Computed values

When Ni4YSb2 (100) (P42/mnm, No. 136) (thickness t = 7.4 Å) is calculated with r2SCAN, the surface energy per unit area is 1.3 J/m². We ran MN12-SX on V5K3O14 (P31m, No. 157) and found that its calculated maximum gap around the Fermi energy is 3.771 eV and its calculated highest occupied to lowest unoccupied eigenvalue gap is 3.771 eV. When HgCdRbCsSb2 (P3m1, No. 156) is calculated with PBEsol, the calculated highest occupied to lowest unoccupied eigenvalue gap is 0.000 eV. We ran MACE-MPA-0 (machine-learned potential) on Ni3MnSe6 (R-3, No. 148) and found that its elastic constant C44 is 25.48 GPa, its ω_max(Γ) of the simulation cell is 185.4 cm-1, its E_mix (ref. Ni2Se3 and Mn2Se3, both R-3) is -3.483 meV atom⁻¹, its polycrystalline Poisson's ratio ν (Hill average) is 0.275, its longitudinal sound velocity v_l (polycrystalline) is 3.802 km/s and its transverse sound velocity v_t of the polycrystalline aggregate is 2.118 km/s.